Calculated properties

NbMnPd2 in P4/mmm, no. 123 was studied in OFR2, where its density of states within about 0.4 eV of the Fermi energy equals 0.523 states/eV per atom, its electron spin polarization in an energy window around EF equals -77.03 % and its maximum local spin moment equals 3.083 Bohr magnetons.